{"compound": "TiAgCuAl", "space_group": "P4mm", "method": "DFT-PBEsol", "formation energy [eV atom⁻¹]": -0.17}